Computed values

| compound | case | theory | remark | result |
|---|---|---|---|---|
| 180° ferroelectric domain wall lying in the (11-20) plane of wurtzite SiC | armchair-type inversion domain boundary, (0001) biaxial strain -4% | r2SCAN+rVV10 | not checked against measurements | σ_DW 658.7 mJ/m²; Peierls energy barrier for one-step translation of the whole domain wall 728.8 mJ/m²; electric field that suppresses the barrier to collective motion of the entire domain wall at 0 K 46 MV/cm; ΔP between the adjacent domains 420.6 μC cm⁻² |
| the 180° domain wall on (100) in polar orthorhombic (Pca21) Hf0.5Zr0.5O2 | with the tetragonal pattern kept and the polar layers in register, cations ordered in planes that alternate along a | r2SCAN meta-GGA | not checked against measurements | σ_DW 220.4 mJ/m²; DW motion barrier for a uniform one-step displacement of the whole wall, O confined to its cation tetrahedron 105.4 mJ/m²; change in polarization across the wall, with oxygen staying in its cation tetrahedron 103.9 μC cm⁻² |
| 180° ferroelectric domain wall lying in the (11-20) plane of wurtzite MgTe | armchair inversion domain boundary | HSE06 on r2SCAN+rVV10 geometries | not checked against measurements | σ_DW 74.1 mJ/m²; Peierls energy barrier for one-step translation of the whole domain wall 83.0 mJ/m² |
| 180° DW on (010) in o-ZrO2 (Pca21) | with the tetragonal pattern reversed and the polar layers in register, which is locally Pbca, strained across the polar axis by 0% along a and -1.5% along b | DFT (PBEsol) | not checked against measurements; a lower form on the path isn't counted | σ_DW -33.8 mJ/m²; DW motion barrier for a uniform one-step displacement of the whole wall, O confined to its cation tetrahedron 479.4 mJ/m² |
| 180° DW on (100) in o-HfO2 (Pca21) | with the tetragonal pattern reversed and the polar layers in register, strained across the polar axis by +3% along a and 0% along b | r2SCAN+rVV10 | not checked against measurements | σ_DW 328.1 mJ/m²; domain-wall migration barrier for a one-step move of the whole wall, oxygen crossing the cation plane 27.1 mJ/m²; field that removes the barrier for the whole wall to move at 0 K (with oxygen crossing the cation plane) 2.5 MV/cm; ΔP across the wall, with O crossing the cation plane 142.9 μC cm⁻²; dilatation normal to the domain wall -10 pm |
| 180° ferroelectric domain wall lying in the (11-20) plane of wurtzite Al0.917Yb0.083N | armchair-type inversion domain boundary, one disorder realization with 240 sites | r2SCAN on r2SCAN+rVV10 geometries | not checked against measurements | σ_DW 243 mJ/m²; mean ΔE_DW,mig (flat wall, single step) 277 mJ/m² |
| 180° ferroelectric domain wall lying in the (21-30) plane of wurtzite GaN | IDB*, kink density 1 per 2.5 cells, wall displacement via kink migration, ε_xx = ε_yy = +5% with z along the polar axis | r2SCAN meta-GGA | not checked against measurements | σ_DW 268.6 mJ/m²; Peierls energy barrier for one-step translation of the whole domain wall 149.9 mJ/m²; ΔP between the adjacent domains 234.5 μC cm⁻² |
| 180° (110) domain wall of tetragonal PbTiO3 | at -2% biaxial strain perpendicular to the polar axis | DFT (PBEsol) | not checked against measurements | σ_DW 258 mJ/m²; Peierls energy barrier for one-step translation of the whole domain wall 410.8 mJ/m²; ΔP between the adjacent domains 240.1 μC cm⁻² |
| the 180° domain wall on (10-10) in wurtzite Zn0.833Ca0.167O | the zigzag inversion boundary IDB*, one random arrangement of 216 sites | PBEsol on r2SCAN+rVV10 geometries | not checked against measurements | σ_DW 129 mJ/m² |
| the 180° domain wall on (11-20) in wurtzite Al0.542Sc0.458N | the armchair inversion boundary, one random arrangement of 240 sites | PBEsol on r2SCAN+rVV10 geometries | not checked against measurements | σ_DW 150 mJ/m²; mean ΔE_DW,mig (flat wall, single step) 101 mJ/m² |
| the 180° domain wall on (11-20) in wurtzite Al0.750Sc0.125B0.125N | the armchair inversion boundary, one random arrangement of 240 sites | HSE06 on r2SCAN+rVV10 geometries | not checked against measurements | σ_DW 186 mJ/m²; mean ΔE_DW,mig (flat wall, single step) 172 mJ/m² |
| the 180° domain wall on (31-40) in wurtzite ZnS | an IDB* with a kink every 3½ cells, whose step moves those kinks, at +2% biaxial strain across the polar axis | LDA on r2SCAN+rVV10 geometries | not checked against measurements | σ_DW 168.5 mJ/m²; Peierls energy barrier for one-step translation of the whole domain wall 62.7 mJ/m² |